Computed values

Q: What does LDA give for an ultrathin sheet of Sc₂Se₂Te (on the lattice of Ga2Se2Te)?
A: The EA is 4.98 eV.

Q: What does PBEsol give for an ultrathin sheet of ZrAsBr (+2% biaxial strain in its plane) (remark: doubtful)?
A: The EA is 4.47 eV.

Q: What does HSE06 give for an ultrathin sheet of Sb₂STe₂ (+1.5% biaxial strain in its plane) (remark: doubtful)?
A: The EA is 4.04 eV.

Q: What does PBE+D3(BJ) give for an ultrathin sheet of SnO (+2% uniaxial strain along a shortest lattice vector)?
A: The EA is 2.40 eV.